triclinic C24H34N4O6 (space group P-1) by r2SCAN+rVV10 => volume 8 Å³/atom
tetragonal CaLa4N4 (space group I4/m) by r2SCAN meta-GGA => energy of formation -1.3 eV/atom